Simulation summary

We ran RPBE on the Σ21(42̄1) STGB (tilt axis [112̄]) in fcc-Al (remark: the same calculation in r2SCAN missed its lab check) and found that its grain-boundary energy, γ_GB is 0.456 J/m^2.

We ran ωB97M-V//PBE0-D3(BJ) on the gas-phase reaction Cu4Cl4 → 4 CuCl (remark: not checked against measurements) and found that its enthalpy change of dissociation at 298 K is 724.7 kJ mol⁻¹.

When a surface Ru atom (bonded to 2 H and 9 Ru; level with the adsorbate-free surface's top heavy atom; one of 3 alike) beside reacted Ta(NMe2)5 (turned into C10H31N5Ta (with H from the slab, with no bond to the surface)) on H/Ru(0001) (1 ML, fcc hollow) (adsorbed at an areal density of 0.99/nm²) is calculated with r²SCAN+rVV10 (remark: other products may be lower), the shortest Ru-H bond distance is 1.88 angstrom, the longest Ru–H bond length is 1.89 angstrom, the length of the shortest ruthenium–ruthenium bond is 2.59 angstrom and the maximum bond distance r_max(Ru–Ru) is 2.71 angstrom.

We ran HSE06 on an O vacancy filled by one H in amorphous In-Ga-Zn oxide, In:Ga:Zn atomic ratio 2:1:2 (remark: a learned potential made the glass; not checked against measurements; leaves out levels buried in the valence band; some of its traps are shallow in r2SCAN, and may ionise in a larger cell) and found that its SD over sites of the filled KS defect level, q = -1 is 0.31 eV.

We ran r²SCAN on HSE06 geometries on N on C's site next to a vacancy of Si in 4H-SiC [P63mc] (4H polytype, charge -2, spin 1/2, on the hexagonal site of C and the quasi-cubic site of Si, about C1 symmetry, nucleus: Si with 4 C at 1.83 to 1.90 Å, 1.83 Å from the atom with the most spin, the higher in isotropic coupling's size of 2 such) (remark: the isotropic part lacks core polarization) and found that its ²⁹Si a_iso is 31.8 MHz and its b(²⁹Si) (A∥ = a + 2b) is 0.55 MHz.

We ran HSE06 ΔSCF on r²SCAN+rVV10 geometries on a Hf atom (in Cl2Hf; bonded to 2 Cl, and to 2 O of the surface) of the adsorbed product of the step O-H* + O-HfCl3* → (O)2HfCl2* + HCl (earlier: HfCl4 binds at O-H and loses Cl as HCl) on amorphous SiO2 with 4.1 OH per nm² (coverage 0.69 per nm²) (remark: not checked against measurements; one small patch, and a learned potential made the glass; the surface is metastable, as it has a lower form; the product may have lower forms; less sure for a transition metal in a compound) and found that its ΔBE(Hf 4f7/2) vs. gas-phase HfCl₄ (reference Hf bonded to 4 Cl) is -0.93 eV.

We ran rev-vdW-DF2 on a (1 1 1)-oriented RuSi surface [Pm3̄m, no. 221] (outer planes as cut: Ru/Si/Ru/Si at depths of 0.0/0.8/1.7/2.5 Å) (remark: not checked against measurements) and found that its E_vac − E_F is 4.7 eV.

We ran r2SCAN on tellurium at a substitutional site neighboring boron at a substitutional site (Te_Si–B_Si) in diamond cubic Si (charge 0, Cs but nearly C3v symmetry, local vibrational mode: the highest of 2) and found that its kinetic energy distribution (KED) fraction for the B atom in the defect is 0.79, its kinetic energy fraction of the mode localized on the larger contributor of the 2 Si neighbors at 2.07 Å from the defect B is 0.10, its fraction of the mode's kinetic energy on a Si atom 2.07 Å from the defect's B atom (smaller fraction of 2 such atoms) is 0.10 and its displacement angle θ relative to ⟨110⟩ (defect B) is 1 deg.

When the gas-phase dissociative electron attachment e⁻ + SiMeCl2 → SiCl2⁻ + CH3 is calculated with B2GP-PLYP-D3(BJ)//ωB97X-D3(BJ) (remark: not checked against measurements), the E_th (thermochemical, 0 K) is 0.86 eV.

When a gadolinium-on-zirconium substitution (Gd_Zr) in monoclinic ZrO₂ [P2₁/c, no. 14] is calculated with r²SCAN with HSE06 band edges (remark: a further charge may be stable; this method missed its lab check), the only thermodynamically stable charge state is -1 e.

We ran r²SCAN ΔSCF on r²SCAN+rVV10 geometries on a C atom (bonded to 3 H and N; one of 2 alike) of intact adsorbed SiMe3(NMe2) on Ir(111) (clean surface) (adsorbed at an areal density of 0.98/nm²) (remark: not checked against measurements) and found that its C 1s core-level shift vs. C bound to 3 H and N in gas-phase DMATMS after adding the work function of the adsorbate-free surface is -0.50 eV, its C 1s core-level shift in the initial-state approximation, referenced to C bonded to 3 H and N in gaseous Me3SiNMe2 and vacuum-aligned by adding the adsorbate-free surface's work function is 1.98 eV and its electronic relaxation component of the C 1s core-electron binding energy (CEBE) shift from C coordinated by 3 H and one N in gas-phase N,N-dimethyltrimethylsilylamine, corrected by adding the adsorbate-free substrate's work function is -2.48 eV.

We ran HSE06 + transition-state theory with r²SCAN prefactors on interstitial H in a-InGaZnO₄ at a reduced density of 5.53 g/cm³ (site average) (remark: a learned potential made the glass; not checked against measurements) and found that its order of magnitude (log10) of the per-second rate at which the proton moves to another O by its lowest-barrier hop at 100 °C, charge state +1 is 5.0, its order of magnitude (log10) of the per-second rate at which the proton moves to another O by its lowest-barrier hop at 250 °C, charge state +1 is 7.3 and its order of magnitude (log10) of the per-second rate at which the proton moves to another O by its lowest-barrier hop at 400 °C, charge state +1 is 8.4.